Formula  Symmetry  System  Theory  Remark  Result
Ba2MnNiO6  P4/mmm  -  revPBE  doubtful: it includes the strain energy of another functional's geometry  E_f -1.84 eV/atom
CoP2O6  P42/mnm  -  DFT (PBE)  -  E_f -1.35 eV/atom
Sr₃Ti₂SnO₉  P-3m1  -  DFT (PBE)  -  average electron effective mass 1.24 m₀
TaNb₂N₃  R32  -  DFT (PBEsol)  -  a-axis lattice constant 5.077 angstrom; c lattice constant 8.587 angstrom; density 10.62 g/cm^3; average nearest-neighbor distance 2.212 angstrom; smallest first-neighbour distance of niobium 2.214 angstrom; longest Nb bond length in the first coordination shell 2.224 angstrom
LaAl₂Ge₂  P-3m1  -  PET-MAD-S 1.6 (machine-learned potential)  -  lowest optical phonon frequency at Γ (imaginary shown as negative) 94.27 cm^-1
RhPb₂  I4/mcm  -  DFT (PBE)  -  D(E) averaged from about 0.2 eV below to about 0.2 eV above EF 0.571 states/eV per atom
Bi-IV  -  -  DFT (PBEsol)  -  longest Bi bond length in the first coordination shell 3.705 angstrom
InGaAlN₃  Cm  -1.5% biaxial strain parallel to (001)  DFT (PBEsol)  -  longest Ga bond length in the first coordination shell 1.980 angstrom; strain along the (001) plane normal 1.198 %
K₄AgAuBi₂  C2/m  +1% biaxial strain parallel to (100), zero out-of-plane strain  DFT (r2SCAN)  -  hole effective mass (harmonic mean over directions) 1.219 m₀; total energy per atom referenced to zero strain 0.739 meV/atom; mean in-plane stress σ∥ (positive = tensile) 0.345 GPa
Cd₃SSe₂  I-4m2  -  DFT (r2SCAN)  -  calculated bandgap 1.15 eV
ordered NiGe₀.₅Si₀.₅  Pmn2₁  +3% biaxial strain parallel to (001)  DFT (PBE)  -  V/N 13.3 Å³ per atom
AuBr  P42/ncm  -  r²SCAN+D3(BJ)  -  bulk modulus B 19 GPa